First-principles data

bond scission in HCOOH* to give HCO* and OH* on Mo(110) with a pre-existing (CH3)3CN adlayer of density 1.7 nm⁻², slab cell with a surface area of 1.75 nm²; r2SCAN+rVV10//rev-vdW-DF2 (remark: the same calculation in rev-vdW-DF2 missed its lab check on clean surfaces' barriers; the clean surface's cell may differ in width); ΔΔE_TS (covered − clean, each vs. gas phase): -0.06 eV
the reaction Ru(cod)(CO)3* → Ru(cod)(CO)2* + CO* on Ru(0001) precovered with 7.5 O per nm², 1.59 nm² cell, cod: 1,5-cyclooctadiene; r2SCAN+rVV10//rev-vdW-DF2 (remark: the same calculation in rev-vdW-DF2 missed its lab check on clean surfaces' barriers; the barrier may be far too high, as the path may not begin at the reactant's lowest pose; the clean surface's value is doubtful); ΔΔE_TS (covered − clean, each vs. gas phase): 1.68 eV
the reaction Ir(CH2CHCHCH2)(Cp)* → Ir(CH2CHCCH2)(Cp)* + H* on Ir(111) precovered with 1.9 (Cp) per nm², 1.61 nm² cell; r2SCAN+rVV10//rev-vdW-DF2 (remark: the same calculation in rev-vdW-DF2 missed its lab check on clean surfaces' barriers; the layer has a lower arrangement that the search missed; it binds differently on the clean surface); ΔΔE_TS (covered − clean, each vs. gas phase): 0.15 eV